DFT results

orthorhombic diantimony trisulfide, substitutional Ge on the S site, on the 4c site with 3 Sb neighbours at a mean 2.75 Å; HSE06; closest germanium–sulfur distance, charge state +4: 2.35 Å; Ge dopant offset from the lattice site at q = +4: 1.76 Å; closest germanium–sulfur distance, charge state +2: 2.28 Å; Ge dopant offset from the lattice site at q = +2: 1.92 Å; closest germanium–sulfur distance, charge state 0: 2.41 Å; Ge dopant offset from the lattice site at q = 0: 0.61 Å